MACE-MPA-0 (machine-learned potential) gives CrMoB4 (Immm) an energy of mixing ΔE_mix (reference states: MoB2 and CrB2, both in space group P6/mmm) of 8.520 meV per atom.